Relaxed structures from a DFT study of these cases:
- an O vacancy with added H near the interface of monoclinic HfO2(001) on amorphous SiO2
- an O vacancy near the interface of monoclinic HfO2(001) on amorphous SiO2

They can include metastable forms and reference structures, such as a clean host or a free molecule. Learned potentials proposed many of the starting structures, and made any amorphous part.

A periodic cell (HHf50O177Si39, charge +2, net moment 1 μB), relaxed in r2SCAN:
267
Lattice="11.4649 0 0 0.1224 11.5557 0 0 0 26.6217" pbc="T T T"
O 7.871 8.774 0.031
O 10.514 1.847 0.093
O 0.502 4.115 0.097
O 2.865 8.685 0.092
O 3.467 11.355 0.102
O 1.229 6.771 0.208
O 6.178 4.252 0.342
O 2.787 2.321 0.523
O 9.607 5.341 0.518
O 0.573 9.336 0.503
O 7.459 0.208 0.636
Hf 5.68 11.434 0.655
Hf 10.008 9.028 0.949
Hf 3.249 6.768 1.049
Hf 0.782 2.241 1.23
Hf 7.79 4.479 1.284
Hf 9.145 0.764 1.381
Hf 4.75 3.206 1.386
Hf 2.399 10.136 1.539
Hf 0.065 5.571 1.6
Hf 6.845 8.028 1.597
O 1.183 0.316 1.769
O 8.314 2.648 1.789
O 3.674 4.939 1.777
O 5.82 9.664 1.85
O 10.612 7.373 2.011
O 5.465 1.432 2.355
O 10.128 10.642 2.397
O 7.662 6.181 2.491
O 0.899 3.792 2.562
O 3.297 8.341 2.579
O 10.813 1.734 2.736
O 1.708 6.287 2.746
O 8.507 8.64 2.681
O 6.315 3.955 2.843
O 3.858 10.983 2.776
O 3.552 2.881 3.221
O 10.282 5.103 3.207
O 8.149 0.516 3.263
H 4.789 7.108 3.275
O 1.266 9.742 3.27
O 5.683 7.472 3.397
Hf 0.215 0.004 3.67
Hf 7.169 2.229 3.688
Hf 2.612 4.617 3.719
Hf 9.481 6.969 3.723
Hf 4.794 9.453 3.77
Hf 3.969 1.094 4.045
Hf 8.671 10.279 4.109
Hf 10.859 3.331 4.178
Hf 1.756 7.947 4.158
Hf 6.382 5.525 4.253
O 1.939 0.797 4.397
O 4.34 5.412 4.446
O 6.638 9.954 4.437
O 8.851 3.024 4.506
O 11.225 7.528 4.556
O 5.875 1.313 5.033
O 10.55 10.541 5.039
O 1.319 3.635 5.102
O 8.253 5.907 5.126
O 3.661 8.28 5.144
O 11.152 1.464 5.333
O 8.949 8.376 5.344
O 6.615 3.783 5.411
O 2.081 6.079 5.387
O 4.375 10.764 5.351
O 3.598 2.058 5.899
O 1.36 8.956 5.921
O 8.271 11.285 5.898
O 10.508 4.365 5.96
O 5.969 6.599 6.013
Hf 1.591 1.728 6.308
Hf 6.281 10.942 6.322
Hf 8.51 4.026 6.397
Hf 3.938 6.351 6.393
Hf 10.845 8.6 6.362
Hf 9.906 0.394 6.728
Hf 5.321 2.731 6.755
Hf 0.786 5.053 6.811
Hf 7.703 7.332 6.818
Hf 3.108 9.649 6.774
O 2.143 11.437 7.032
O 8.98 2.21 7.136
O 4.388 4.533 7.132
O 6.727 9.113 7.098
O 11.326 6.844 7.23
O 10.887 10.252 7.638
O 6.21 1.017 7.658
O 1.66 3.334 7.709
O 8.581 5.63 7.775
O 4.011 7.938 7.758
O 0.098 1.271 7.943
O 4.783 10.496 7.93
O 7.027 3.594 8.008
O 2.451 5.899 8.03
O 9.353 8.175 8.017
O 8.82 0.052 8.505
O 4.282 2.418 8.539
O 2.012 9.286 8.505
O 11.161 4.692 8.616
O 6.666 7.012 8.67
Hf 7.919 1.849 8.936
Hf 1.089 11.103 8.895
Hf 3.328 4.201 8.997
Hf 5.669 8.79 8.965
Hf 10.234 6.499 9.091
Hf 4.701 0.579 9.31
Hf 0.164 2.879 9.392
Hf 9.382 9.805 9.38
Hf 7.103 5.187 9.47
Hf 2.498 7.541 9.481
O 2.706 0.241 9.663
O 7.392 9.515 9.726
O 9.641 2.417 9.87
O 5.097 4.868 9.867
O 0.536 7.078 9.924
O 11.268 10.119 10.201
O 6.594 0.827 10.259
O 2.033 3.167 10.3
O 8.979 5.363 10.403
O 4.442 7.721 10.39
O 0.463 0.981 10.543
O 5.137 10.222 10.516
O 7.341 3.277 10.551
O 2.839 5.596 10.64
O 9.696 7.916 10.708
O 4.318 1.607 11.071
O 2.121 8.822 11.108
O 8.971 10.947 11.128
O 11.259 3.845 11.261
Hf 2.311 1.199 11.547
O 6.719 6.092 11.51
Hf 9.221 3.602 11.619
Hf 7.063 10.45 11.619
Hf 4.71 5.896 11.659
Hf 0.119 8.235 11.723
Hf 6.132 2.179 11.819
Hf 10.754 11.526 11.845
Hf 3.868 9.451 11.921
Hf 1.556 4.582 12.055
O 3.031 11.127 12.342
Hf 8.41 7.012 12.399
O 7.526 8.744 12.363
O 5.007 3.841 12.499
O 1.469 6.863 12.58
O 10.994 9.817 12.703
O 9.642 1.65 12.798
O 2.541 2.876 12.849
O 7.222 0.652 12.884
O 4.019 7.681 13
O 0.712 0.65 13.133
O 7.61 3.056 13.063
O 9.352 4.925 13.098
O 5.464 10.496 13.091
O 10.482 7.057 13.157
O 3.284 5.374 13.286
O 4.779 1.576 13.607
Si 3.996 3.083 13.562
Si 2.719 6.872 13.609
Si 8.256 1.69 13.668
O 0.469 4.765 13.661
Si 10.586 5.578 13.949
Si 5.038 0.029 14.26
O 1.605 9.824 14.257
O 8.064 6.92 14.355
Si 0.849 11.296 14.468
O 10.794 11.044 15.027
O 3.873 3.495 15.07
O 2.3 7.407 15.076
O 3.932 11 15.086
O 8.215 1.663 15.285
O 6.147 0.243 15.397
O 10.408 5.413 15.543
Si 1.596 8.801 15.536
O 8.945 9.133 15.492
O 1.542 0.425 15.705
Si 8.211 7.69 15.755
O 11.502 8.646 15.911
Si 10.334 9.788 15.968
Si 6.895 1.387 16.249
Si 2.908 11.121 16.318
O 6.006 2.746 16.418
O 6.748 7.89 16.383
Si 4.613 3.59 16.494
O 2.413 9.606 16.695
O 4.786 5.172 16.753
O 9.018 6.937 16.971
Si 10.244 5.891 17.079
O 3.549 2.988 17.537
O 10.206 10.337 17.464
O 3.44 0.331 17.565
O 0.133 6.619 17.583
O 4.554 7.728 17.623
O 7.202 0.794 17.717
Si 6.061 8.341 17.759
Si 4.187 6.165 17.894
O 6.295 9.927 17.857
O 2.605 5.996 18.061
O 10.005 4.709 18.202
Si 3.087 1.699 18.376
O 1.507 1.701 18.677
Si 7.028 11.085 18.72
Si 1.209 6.378 18.757
Si 10.06 10.579 19.041
O 4.94 5.687 19.245
O 6.635 7.713 19.158
O 10.744 0.363 19.429
O 8.466 10.673 19.364
O 1.38 7.711 19.639
O 3.974 1.734 19.709
Si 10.716 4.385 19.655
O 0.665 5.177 19.695
Si 0.38 1.47 19.822
O 10.765 9.366 19.862
O 5.954 11.385 19.89
O 11.008 2.834 19.954
Si 6.122 6.452 20.024
O 7.363 5.466 20.286
O 1.823 10.142 20.445
Si 0.74 8.924 20.463
Si 4.821 0.788 20.695
O 9.798 4.87 20.904
O 1.177 1.022 21.189
O 5.832 1.721 21.535
Si 8.327 5.035 21.504
O 5.464 6.835 21.474
O 3.677 0.002 21.574
Si 2.193 11.262 21.569
O 5.176 4.201 21.994
O 0.533 8.501 22.027
O 7.732 3.635 22.131
Si 6.239 3.027 22.358
Si 5.037 5.716 22.556
O 8.321 6.231 22.635
O 1.697 10.64 23.017
O 3.586 5.892 23.201
Si 0.737 9.358 23.372
O 6.042 5.818 23.829
O 6.084 2.522 23.908
Si 7.409 6.638 23.913
O 10.769 9.818 23.96
O 7.082 8.203 24.165
O 10.145 0.73 24.329
O 11.364 3.002 24.422
O 1.784 4.831 24.545
O 8.268 10.45 24.482
O 3.56 1.467 24.605
O 1.334 8.423 24.568
Si 3.327 5.252 24.668
O 10.718 5.494 24.764
Si 9.803 10.793 24.778
Si 4.844 2.461 24.907
O 4.178 3.917 25.031
Si 0.376 4.394 25.094
Si 11.131 1.628 25.193
Si 7.236 9.434 25.208
O 8.153 6.108 25.262
O 1.146 1.055 25.684
Si 9.681 6.236 25.745
O 5.922 10.216 25.692
O 3.676 6.27 25.844
Si 2.773 1.121 25.977
O 10.18 7.732 26.004
Si 1.371 8.273 26.156
O 5.27 1.855 26.383
O 9.945 10.77 26.41

A periodic cell (HHf50O177Si39, charge +1), relaxed in r2SCAN:
267
Lattice="11.4649 0 0 0.1224 11.5557 0 0 0 26.6217" pbc="T T T"
O 10.522 1.845 0.087
O 0.51 4.095 0.089
O 2.904 8.633 0.121
O 7.89 8.778 0.096
O 3.465 11.322 0.104
O 1.302 6.703 0.178
O 6.132 4.204 0.278
O 2.776 2.302 0.497
O 9.627 5.302 0.528
O 0.59 9.289 0.526
O 7.456 0.218 0.633
Hf 5.681 11.396 0.687
Hf 9.956 9.007 0.983
Hf 0.782 2.239 1.239
Hf 7.748 4.482 1.228
Hf 3.408 6.851 1.208
Hf 9.132 0.782 1.393
Hf 4.732 3.193 1.393
Hf 0.117 5.586 1.597
Hf 6.67 7.92 1.616
Hf 2.39 10.126 1.563
O 3.619 4.91 1.728
O 1.188 0.319 1.775
O 8.298 2.673 1.779
O 5.813 9.682 1.857
O 10.653 7.361 1.995
O 5.46 1.432 2.357
O 7.694 6.171 2.417
O 10.132 10.682 2.395
O 0.91 3.79 2.555
O 3.258 8.368 2.612
O 10.81 1.754 2.733
O 8.592 8.657 2.696
O 6.288 3.995 2.805
O 1.731 6.295 2.787
O 3.856 10.956 2.789
O 3.541 2.86 3.221
O 10.319 5.126 3.215
O 8.149 0.554 3.274
O 1.245 9.752 3.288
O 5.848 7.568 3.442
Hf 0.197 0.01 3.671
Hf 7.143 2.277 3.684
Hf 2.606 4.602 3.723
Hf 9.465 6.991 3.698
Hf 4.838 9.367 3.773
Hf 3.966 1.056 4.04
Hf 8.662 10.287 4.084
Hf 10.844 3.358 4.165
Hf 6.302 5.667 4.162
Hf 1.737 7.952 4.179
O 1.928 0.798 4.401
O 6.644 10.03 4.44
O 8.844 3.045 4.49
O 4.305 5.394 4.462
O 11.205 7.554 4.562
O 5.862 1.319 5.029
O 10.54 10.549 5.044
O 1.302 3.639 5.104
O 8.206 5.933 5.084
O 3.639 8.264 5.167
O 11.139 1.474 5.333
O 6.588 3.792 5.375
O 2.05 6.083 5.407
O 8.931 8.39 5.359
O 4.372 10.739 5.355
O 3.586 2.054 5.898
O 1.344 8.97 5.941
O 8.272 11.292 5.915
O 10.485 4.386 5.955
O 5.942 6.601 6.024
Hf 1.581 1.738 6.296
Hf 8.465 4.058 6.35
Hf 6.279 10.964 6.307
Hf 3.916 6.361 6.385
Hf 10.821 8.621 6.357
Hf 9.89 0.417 6.715
Hf 5.311 2.754 6.722
Hf 0.761 5.066 6.802
Hf 7.682 7.345 6.786
Hf 3.104 9.659 6.764
O 2.13 11.447 7.036
O 8.954 2.237 7.118
O 4.36 4.539 7.132
O 6.701 9.123 7.091
O 11.305 6.859 7.232
O 10.869 10.275 7.644
O 6.2 1.046 7.652
O 1.643 3.35 7.71
O 8.564 5.653 7.755
O 3.996 7.951 7.769
O 0.089 1.289 7.946
O 4.772 10.517 7.936
O 7.005 3.626 7.99
O 2.434 5.917 8.038
O 9.336 8.195 8.023
O 8.813 0.082 8.514
O 4.271 2.434 8.537
O 2.004 9.304 8.514
O 11.144 4.709 8.621
O 6.654 7.031 8.671
Hf 7.902 1.875 8.91
Hf 1.077 11.116 8.886
Hf 3.314 4.211 8.983
Hf 5.657 8.806 8.952
Hf 10.22 6.518 9.076
Hf 4.692 0.599 9.293
Hf 0.152 2.894 9.379
Hf 7.089 5.206 9.442
Hf 9.371 9.83 9.364
Hf 2.486 7.555 9.467
O 2.696 0.257 9.665
O 7.383 9.535 9.721
O 9.627 2.44 9.862
O 5.085 4.89 9.859
O 0.52 7.1 9.921
O 6.583 0.841 10.25
O 11.255 10.129 10.204
O 2.019 3.177 10.303
O 8.959 5.381 10.397
O 4.427 7.734 10.393
O 0.45 0.994 10.545
O 7.324 3.294 10.535
O 5.127 10.233 10.515
O 2.823 5.605 10.639
O 9.68 7.925 10.718
O 4.309 1.617 11.073
O 2.106 8.838 11.112
O 8.96 10.957 11.133
O 11.246 3.864 11.259
Hf 2.303 1.209 11.537
O 6.708 6.111 11.512
Hf 9.207 3.623 11.597
Hf 4.701 5.915 11.641
Hf 7.051 10.46 11.607
Hf 0.108 8.251 11.716
Hf 6.123 2.193 11.8
Hf 10.744 11.535 11.838
Hf 3.852 9.465 11.91
Hf 1.547 4.59 12.041
Hf 8.404 7.026 12.377
O 7.517 8.756 12.365
O 3.02 11.143 12.352
O 4.999 3.851 12.491
O 1.457 6.878 12.577
O 10.99 9.832 12.712
O 9.632 1.658 12.793
O 7.205 0.666 12.879
O 2.531 2.887 12.85
O 4.006 7.704 13.004
O 0.692 0.66 13.143
O 7.6 3.071 13.051
O 9.347 4.934 13.093
O 5.454 10.503 13.089
O 10.476 7.069 13.161
O 3.278 5.388 13.278
O 4.768 1.588 13.612
Si 3.989 3.096 13.55
Si 2.711 6.883 13.598
Si 8.244 1.704 13.651
O 0.468 4.778 13.66
Si 10.581 5.586 13.94
Si 5.027 0.039 14.25
O 1.596 9.828 14.262
O 8.066 6.927 14.351
Si 0.833 11.298 14.468
O 3.878 3.518 15.06
O 2.296 7.407 15.075
O 3.927 11.009 15.089
O 10.788 11.04 15.055
O 8.201 1.675 15.273
O 6.136 0.244 15.394
O 10.405 5.41 15.541
Si 1.591 8.799 15.532
O 8.938 9.134 15.519
O 1.532 0.425 15.709
Si 8.211 7.683 15.751
O 11.499 8.635 15.915
Si 10.335 9.779 15.984
Si 6.889 1.387 16.237
Si 2.897 11.119 16.314
O 5.997 2.743 16.428
O 6.745 7.875 16.383
Si 4.604 3.589 16.488
O 2.409 9.603 16.694
O 4.783 5.167 16.774
O 9.014 6.927 16.973
Si 10.242 5.884 17.075
O 3.532 2.981 17.522
O 10.224 10.306 17.493
O 3.423 0.323 17.572
O 0.132 6.608 17.587
O 4.56 7.724 17.646
O 7.208 0.788 17.704
Si 6.072 8.33 17.761
Si 4.188 6.162 17.912
O 6.309 9.915 17.863
O 2.607 6 18.086
O 10.005 4.705 18.21
Si 3.079 1.697 18.372
O 1.502 1.708 18.691
Si 7.033 11.086 18.712
Si 1.202 6.378 18.767
Si 10.063 10.573 19.062
O 6.66 7.694 19.154
O 4.943 5.684 19.264
O 10.745 0.362 19.438
O 8.467 10.68 19.371
O 3.975 1.742 19.701
Si 10.713 4.384 19.664
O 0.663 5.174 19.705
O 1.359 7.711 19.651
Si 0.379 1.468 19.837
O 10.755 9.371 19.913
O 5.952 11.391 19.875
O 11.004 2.833 19.97
Si 6.143 6.44 20.026
O 7.369 5.44 20.296
Si 0.737 8.92 20.496
O 1.819 10.137 20.457
Si 4.819 0.79 20.685
O 9.802 4.874 20.918
O 1.178 1.017 21.201
O 5.83 1.721 21.527
Si 8.329 5.013 21.522
O 5.495 6.841 21.478
O 3.679 0.001 21.563
Si 2.195 11.255 21.583
O 5.231 4.21 22.008
O 7.757 3.599 22.139
O 0.561 8.488 22.058
Si 6.26 3.004 22.371
Si 5.057 5.723 22.55
O 8.279 6.194 22.662
O 1.72 10.627 23.029
O 3.567 5.858 23.129
Si 0.765 9.343 23.412
O 6.083 2.496 23.913
O 5.987 5.877 23.88
Si 7.407 6.632 23.962
O 10.797 9.809 23.981
O 7.114 8.193 24.214
O 10.148 0.713 24.333
O 11.406 2.975 24.414
O 1.737 4.901 24.548
O 8.292 10.42 24.512
O 3.553 1.421 24.594
Si 3.288 5.184 24.568
O 1.377 8.414 24.599
O 10.675 5.455 24.756
Si 9.822 10.774 24.81
Si 4.833 2.411 24.906
O 4.136 3.874 24.933
Si 0.346 4.379 25.107
Si 11.144 1.603 25.196
O 8.137 6.05 25.292
Si 7.27 9.418 25.286
O 1.147 1.001 25.664
O 3.777 6.255 25.744
H 4.75 6.399 25.733
O 5.937 10.207 25.7
Si 9.676 6.21 25.775
Si 2.769 1.08 25.978
O 10.171 7.706 26.009
Si 1.401 8.226 26.198
O 5.24 1.835 26.381
O 9.975 10.761 26.432

A periodic cell (HHf50O177Si39, charge +1), relaxed in r2SCAN:
267
Lattice="11.4649 0 0 0.1224 11.5557 0 0 0 26.6217" pbc="T T T"
O 10.495 1.816 0.095
O 0.512 4.061 0.085
O 1.093 6.701 0.12
O 2.897 8.623 0.103
O 7.842 8.798 0.083
O 3.499 11.313 0.072
O 6.174 4.259 0.314
O 2.788 2.291 0.538
O 9.639 5.315 0.523
O 0.601 9.294 0.524
O 7.379 0.144 0.643
Hf 5.592 11.53 0.939
Hf 3.76 6.88 1.011
Hf 9.992 9.001 0.988
Hf 0.77 2.234 1.234
Hf 7.801 4.488 1.251
Hf 9.086 0.756 1.379
Hf 4.744 3.284 1.398
Hf 0.161 5.593 1.581
Hf 2.384 10.099 1.558
Hf 6.739 7.934 1.656
O 1.2 0.309 1.772
O 8.283 2.646 1.778
O 3.684 5 1.77
O 5.823 9.675 1.831
O 10.643 7.359 1.996
O 5.481 1.46 2.369
O 7.715 6.168 2.443
O 10.132 10.692 2.392
O 0.938 3.77 2.556
O 3.283 8.381 2.574
O 10.805 1.75 2.732
O 8.609 8.662 2.698
O 3.932 11.014 2.711
O 6.31 3.995 2.829
O 1.65 6.275 2.854
O 3.583 2.898 3.225
O 10.309 5.11 3.207
O 8.128 0.545 3.267
O 1.267 9.758 3.285
O 5.862 7.575 3.459
Hf 0.201 0.019 3.661
Hf 7.176 2.296 3.715
Hf 2.611 4.646 3.726
Hf 9.493 6.978 3.703
Hf 4.828 9.36 3.757
Hf 3.954 1.092 4.059
Hf 1.762 7.937 4.149
Hf 8.669 10.285 4.093
Hf 10.872 3.368 4.156
Hf 6.316 5.673 4.184
O 1.939 0.807 4.394
O 6.643 10.035 4.427
O 8.868 3.043 4.5
O 4.325 5.393 4.491
O 11.218 7.563 4.562
O 5.864 1.331 5.028
O 10.548 10.558 5.038
O 1.319 3.651 5.108
O 8.223 5.935 5.102
O 3.653 8.263 5.156
O 11.154 1.477 5.332
O 4.361 10.745 5.328
O 6.614 3.793 5.391
O 2.072 6.092 5.426
O 8.942 8.398 5.361
O 3.592 2.06 5.91
O 1.358 8.969 5.928
O 8.274 11.302 5.911
O 10.504 4.393 5.954
O 5.959 6.607 6.038
Hf 1.582 1.746 6.304
Hf 6.276 10.967 6.295
Hf 8.489 4.066 6.363
Hf 3.933 6.362 6.396
Hf 10.843 8.623 6.353
Hf 9.898 0.42 6.713
Hf 5.325 2.76 6.733
Hf 0.776 5.072 6.806
Hf 7.701 7.354 6.792
Hf 3.104 9.661 6.753
O 2.134 11.452 7.029
O 8.968 2.241 7.124
O 4.378 4.543 7.148
O 6.711 9.13 7.086
O 11.318 6.863 7.236
O 6.211 1.048 7.649
O 10.88 10.28 7.639
O 1.654 3.353 7.715
O 8.578 5.657 7.766
O 4.004 7.961 7.767
O 0.096 1.295 7.946
O 4.779 10.524 7.921
O 7.019 3.628 7.999
O 2.448 5.917 8.049
O 9.349 8.198 8.025
O 8.824 0.085 8.512
O 4.284 2.436 8.542
O 2.009 9.306 8.509
O 11.153 4.711 8.623
O 6.665 7.037 8.677
Hf 7.913 1.877 8.914
Hf 5.665 8.812 8.947
Hf 1.085 11.119 8.884
Hf 3.325 4.213 8.993
Hf 10.23 6.522 9.081
Hf 4.702 0.599 9.291
Hf 0.161 2.897 9.384
Hf 9.381 9.834 9.363
Hf 7.099 5.212 9.451
Hf 2.495 7.56 9.468
O 2.704 0.26 9.661
O 7.391 9.541 9.716
O 9.636 2.44 9.867
O 5.095 4.89 9.868
O 0.531 7.101 9.924
O 6.592 0.843 10.25
O 11.264 10.132 10.202
O 2.027 3.179 10.306
O 8.969 5.385 10.404
O 4.436 7.737 10.392
O 0.46 0.995 10.546
O 7.334 3.295 10.542
O 5.134 10.236 10.508
O 2.834 5.606 10.646
O 9.69 7.928 10.717
O 4.317 1.617 11.073
O 2.114 8.84 11.111
O 8.969 10.96 11.131
O 11.254 3.865 11.263
Hf 2.313 1.208 11.537
O 6.715 6.111 11.515
Hf 9.215 3.622 11.604
Hf 4.708 5.916 11.649
Hf 7.06 10.463 11.604
Hf 0.116 8.253 11.717
Hf 6.131 2.194 11.803
Hf 10.752 11.538 11.838
Hf 3.862 9.463 11.908
Hf 1.557 4.59 12.045
O 3.027 11.139 12.348
Hf 8.411 7.027 12.379
O 7.523 8.757 12.36
O 5.005 3.849 12.499
O 1.464 6.88 12.58
O 10.995 9.834 12.71
O 9.639 1.657 12.798
O 7.212 0.665 12.879
O 2.538 2.884 12.852
O 4.013 7.703 13.004
O 0.7 0.658 13.145
O 7.607 3.07 13.057
O 9.353 4.935 13.097
O 5.462 10.501 13.085
O 10.481 7.071 13.161
O 3.285 5.388 13.285
O 4.775 1.583 13.612
Si 3.994 3.09 13.556
Si 2.717 6.883 13.601
Si 8.25 1.702 13.655
O 0.475 4.78 13.662
Si 10.589 5.589 13.94
Si 5.033 0.034 14.249
O 8.062 6.926 14.35
O 1.601 9.825 14.262
Si 0.84 11.295 14.469
O 3.876 3.503 15.067
O 2.303 7.406 15.078
O 3.932 11.001 15.085
O 10.793 11.037 15.054
O 8.205 1.668 15.278
O 6.142 0.236 15.393
O 10.413 5.416 15.539
Si 1.595 8.797 15.533
O 8.94 9.127 15.514
O 1.54 0.422 15.709
Si 8.207 7.68 15.752
O 11.503 8.63 15.912
Si 10.336 9.773 15.98
Si 6.891 1.379 16.241
Si 2.905 11.115 16.313
O 5.999 2.735 16.428
O 6.744 7.874 16.389
Si 4.606 3.58 16.493
O 2.411 9.601 16.695
O 4.781 5.16 16.771
O 9.008 6.92 16.972
Si 10.239 5.881 17.074
O 3.541 2.971 17.534
O 10.219 10.298 17.487
O 3.439 0.315 17.569
O 0.12 6.614 17.598
O 4.552 7.715 17.638
O 7.204 0.777 17.708
Si 6.063 8.321 17.767
Si 4.179 6.154 17.907
O 6.298 9.907 17.869
O 2.596 5.992 18.071
O 10.003 4.69 18.192
Si 3.088 1.683 18.377
O 1.509 1.682 18.685
Si 7.029 11.075 18.717
Si 1.197 6.365 18.767
Si 10.06 10.555 19.058
O 6.637 7.686 19.165
O 4.926 5.674 19.26
O 10.748 0.339 19.439
O 8.464 10.665 19.37
Si 10.709 4.362 19.647
O 3.976 1.723 19.712
O 0.658 5.153 19.694
O 1.361 7.69 19.664
Si 0.38 1.449 19.827
O 11.002 2.811 19.945
O 10.748 9.346 19.902
O 5.955 11.381 19.887
Si 6.12 6.427 20.034
O 7.355 5.431 20.29
Si 0.727 8.901 20.495
O 1.808 10.121 20.458
Si 4.815 0.772 20.7
O 9.787 4.838 20.895
O 1.176 1.006 21.196
Si 8.32 4.992 21.507
O 5.47 6.812 21.485
O 5.817 1.684 21.569
Si 2.183 11.241 21.581
O 3.794 11.528 21.569
O 5.181 4.172 21.987
O 7.728 3.59 22.129
O 0.541 8.48 22.059
Si 6.232 2.997 22.381
Si 5.034 5.683 22.559
O 8.315 6.179 22.643
O 1.702 10.621 23.029
O 3.576 5.856 23.178
Si 0.742 9.337 23.411
O 6.033 5.779 23.834
O 6.076 2.519 23.936
Si 7.418 6.564 23.94
O 10.763 9.798 23.968
O 7.106 8.142 24.181
O 10.14 0.702 24.336
O 11.336 2.985 24.421
O 1.769 4.791 24.511
O 8.259 10.418 24.518
O 3.574 1.45 24.621
O 1.363 8.431 24.602
Si 3.298 5.238 24.658
O 10.716 5.488 24.76
Si 9.806 10.768 24.806
Si 4.841 2.459 24.95
O 4.16 3.912 25.044
Si 0.364 4.377 25.1
Si 11.122 1.611 25.202
Si 7.308 9.339 25.248
H 5.046 9.769 25.244
O 8.158 6.026 25.276
O 5.87 10.134 25.59
O 1.148 1.038 25.674
Si 9.692 6.22 25.767
O 3.662 6.302 25.782
Si 2.775 1.102 25.992
O 10.083 7.751 25.991
Si 1.39 8.189 26.196
O 5.255 1.867 26.426
O 9.938 10.755 26.429
